Simulation summary

With r2SCAN, we obtain for TiCoZn (Cmcm) (remark: The state that began with all its spins parallel has lost its moments, and lies 3.9 meV per spin above this order in r2SCAN, which is far less than parallel spins do in the model. So its spins don't follow the model, and none of these values can be relied on) an AFM ordering temperature (T_N) of 114 K, a mean-field ordering temperature of 157 K, a T_CW of -92 K, a spin-wave bandwidth of 145 meV and a highest magnon speed of 45 km s⁻¹. With r2SCAN, we obtain for Sc3S (Cmcm) an AFM ordering temperature (T_N) of 46 K, a T_CW of 42 K and a highest magnon speed of 14 km s⁻¹. With r2SCAN, we obtain for TiVCr (I4mm, #107) an AFM ordering temperature (T_N) of 879 K, a mean-field ordering temperature of 1450 K, a T_CW of -2260 K, a spin-wave bandwidth of 522 meV, a highest magnon speed of 120 km s⁻¹ and a slowest spin-wave velocity v_sw of 100 km s⁻¹. With r2SCAN+U, we obtain for Ca2MnO4 (Pbam, #55) an AFM ordering temperature (T_N) of 23 K and a highest magnon speed of 0.94 km s⁻¹. As measured, Ca2MnO4 (K2NiF4 type) has a Néel temperature of 114 K. Calculations on Ti2CrPt2CuAl2 (P-4m2, #115) with r2SCAN (remark: The state that began with all its spins parallel has moments of quite other sizes, and lies 204 meV per spin above this order in r2SCAN, which is far more than in the model. So its spins don't follow the model, and none of these values can be relied on) yield an AFM ordering temperature (T_N) of 47 K, a mean-field ordering temperature of 54 K, a T_CW of -8.1 K and a spin-wave bandwidth of 82 meV. With r2SCAN, we obtain for K2Os3WO12 (Cm, #8) an AFM ordering temperature (T_N) of 188 K. Calculations on infinite-layer CaCuO2 with r2SCAN yield an AFM ordering temperature (T_N) of 257 K. Calculations on EuPd (Cmcm) with r2SCAN+U yield an AFM ordering temperature (T_N) of 73 K, a mean-field ordering temperature of 89 K, a T_CW of -33 K, a spin-wave bandwidth of 10 meV and a highest magnon speed of 3.7 km s⁻¹. Calculations on RaFeN3 (Cmcm, #63) with r2SCAN yield an AFM ordering temperature (T_N) of 1030 K. With r2SCAN, we obtain for Hf2Co2Ir (P4/mbm) an AFM ordering temperature (T_N) of 205 K. With r2SCAN, we obtain for Sc4CoNi2Cu (R-3m, #166) an AFM ordering temperature (T_N) of 353 K, a mean-field ordering temperature of 384 K, a T_CW of -52 K and a spin-wave bandwidth of 318 meV. With r2SCAN, we obtain for Sc4FeIr3 (I4/mmm) an AFM ordering temperature (T_N) of 241 K, a mean-field ordering temperature of 296 K, a T_CW of 289 K and a spin-wave bandwidth of 170 meV. Calculations on Ti4MnPd3 (P4/mmm, #123) with r2SCAN yield an AFM ordering temperature (T_N) of 161 K. Calculations on Ba3Cu2O4F2 (I4/mmm) with r2SCAN yield an AFM ordering temperature (T_N) of 185 K. Calculations on SrYCu2O5 (P4/mmm, #123) with r2SCAN yield an AFM ordering temperature (T_N) of 273 K. Calculations on LaMn4Al8 (I4/mmm, #139) with r2SCAN (remark: With all its spins parallel, the crystal lies 9.5 meV per spin above this order in r2SCAN, which is far less than in the model. So its spins don't follow the model, and none of these values can be relied on) yield an AFM ordering temperature (T_N) of 491 K, a mean-field ordering temperature of 750 K, a T_CW of -475 K, a spin-wave bandwidth of 231 meV and a highest magnon speed of 67 km s⁻¹.